monoclinic hafnium oxide, pair made of a vacant Hf site and a vacant O site, 3-fold Hf-coordinated O site, mean distance 2.08 Å, total magnetic moment 2 μB for q = +2 and 1 μB for q = +1 | HISS (remark: the host also self-traps holes; such values missed their lab check) | vertical excitation energy from the VBM to the defect level, initial charge state +2 2.72 eV
Si2N2O [Cmc21], Ge on Si's site, net spin 1 μB at charge -1 and 0 μB at charge -2 | HISS (remark: one charge is never the lowest (negative U); it has rearranged away from the named sites; the same atoms are lower as another defect; such values missed their lab check) | E<sub>abs</sub> for electron photoemission to the conduction band from q = -2 (vertical) 4.24 eV | vertical emission energy for radiative capture of a hole by the defect in charge state -2 3.19 eV
alpha-Al2O3 [R-3c], Te on O's site, net spin 0 μB at charge 0 and 1 μB at charge -1 | DD-r²SCAN (remark: one charge is never the lowest (negative U); such values missed their lab check) | E<sub>abs</sub> for electron photoemission to the conduction band from q = -1 (vertical) 3.85 eV | vertical emission energy for radiative capture of a hole by the defect in charge state -1 6.30 eV
Cu2O [Pn-3m], Mg on Cu's site, net spin 1 μB at charge 0 and 0 μB at charge -1, in a metastable form at charge -1 | DD-r²SCAN (remark: it has rearranged away from the named sites; such values missed their lab check) | E<sub>abs</sub> for electron photoemission to the conduction band from q = -1 (vertical) 0.12 eV | vertical emission energy for radiative capture of a hole by the defect in charge state -1 2.02 eV
α-quartz silica [P3<sub>2</sub>21], pair made of a C-on-O substitution and a Cu interstitial defect, spin-polarized, total moment 1 μB at charge state -2 and 0 μB at charge state -3, not the lowest-energy structure but a metastable one at charge state -3 | HSE06 (remark: one charge is never the lowest (negative U); an unsure charge correction; such energies were too low in their lab check) | E<sub>abs</sub> for electron photoemission to the conduction band from q = -3 (vertical) 2.28 eV | vertical emission energy for radiative capture of a hole by the defect in charge state -3 5.55 eV
beta-gallium oxide [C2/m], pair made of a F-on-O substitution and a vacant Ga site, Ga site with 4 O neighbours at a mean 1.84 Å and O site with 3 Ga neighbours at a mean 1.91 Å, magnetic moment 3 μ_B at q = +1 and 2 μ_B at q = 0, metastable configuration at q = 0 | HSE06 (remark: the spin is unsure; the host also self-traps holes; such energies were too low in their lab check) | vertical excitation energy from the VBM to the defect level, initial charge state +1 2.43 eV
C-type yttrium oxide, O interstitial, total magnetization (μB): 0 for q = +2, 1 for q = +1 | HSE06 (remark: the host also self-traps holes; such energies were too low in their lab check) | vertical excitation energy from the VBM to the defect level, initial charge state +2 4.90 eV
c-silicon, pair made of substitutional Ge and a Cl interstitial defect, total magnetization (μB): 0 for q = +1, 1 for q = 0 | r2SCAN (remark: the pair isn't bound at some charges; depends on the cell's size; such energies were too low in their lab check) | E<sub>abs</sub> for electron photoemission to the conduction band from q = 0 (vertical) 0.06 eV | vertical emission energy for radiative capture of a hole by the defect in charge state 0 0.72 eV | vertical excitation energy from the VBM to the defect level, initial charge state +1 0.76 eV
zincite (zinc oxide), Pt-on-Zn substitution, total magnetization (μB): 1 for q = +1, 0 for q = 0 | DD-r²SCAN (remark: the spin is unsure; such values missed their lab check) | E<sub>abs</sub> for electron photoemission to the conduction band from q = 0 (vertical) 2.21 eV | vertical emission energy for radiative capture of a hole by the defect in charge state 0 1.14 eV | vertical excitation energy from the VBM to the defect level, initial charge state +1 3.35 eV
HZO (HfZrO<sub>4</sub>) [Pc], pair made of a vacant O site and a vacant Zr site, O site, CN = 1 Hf + 2 Zr, ⟨d⟩ = 2.11 Å, M = 0 μB (q = 0) and 1 μB (q = -1) | DD-r²SCAN (remark: one charge is never the lowest (negative U); the host also self-traps holes; such values missed their lab check) | vertical excitation energy from the VBM to the defect level, initial charge state 0 5.83 eV
2H-aluminum nitride, pair made of a B-on-Al substitution and a vacant N site, total magnetization (μB): 1 for q = 0, 0 for q = -1 | HSE06 (remark: a lower electronic state was found; such energies were too low in their lab check) | E<sub>abs</sub> for electron photoemission to the conduction band from q = -1 (vertical) 2.70 eV | vertical emission energy for radiative capture of a hole by the defect in charge state -1 2.89 eV
anatase titanium dioxide [I4<sub>1</sub>/amd], Mg-on-Ti substitution, total magnetization (μB): 1 for q = -1, 0 for q = -2 | DD-r²SCAN (remark: one charge is never the lowest (negative U); the host also self-traps holes; such values missed their lab check) | vertical excitation energy from the VBM to the defect level, initial charge state -1 2.75 eV
c-indium oxide, Te-on-O substitution, total magnetization (μB): 0 for q = +4, 1 for q = +3 | HISS (remark: it has rearranged away from the named sites; one charge is never the lowest (negative U); such values missed their lab check) | E<sub>abs</sub> for electron photoemission to the conduction band from q = +3 (vertical) 2.36 eV
rhombohedral perovskite lanthanum aluminate, Sb-on-Al substitution, total magnetization (μB): 0 for q = +2, 1 for q = +1 | HISS (remark: one charge is never the lowest (negative U); such values missed their lab check) | E<sub>abs</sub> for electron photoemission to the conduction band from q = +1 (vertical) 2.15 eV | vertical emission energy for radiative capture of a hole by the defect in charge state +1 4.01 eV
zircon (ZrSiO<sub>4</sub>), F-on-O substitution, total magnetization (μB): 0 for q = +1, 1 for q = 0 | HISS (remark: one charge is never the lowest (negative U); such values missed their lab check) | E<sub>abs</sub> for electron photoemission to the conduction band from q = 0 (vertical) 2.14 eV | vertical emission energy for radiative capture of a hole by the defect in charge state 0 5.27 eV
m-zirconia, Pt-on-Zr substitution, total magnetization (μB): 2 for q = +2, 1 for q = +1 | HISS (remark: the same atoms are lower as another defect; the host also self-traps holes; such values missed their lab check) | vertical excitation energy from the VBM to the defect level, initial charge state +2 1.53 eV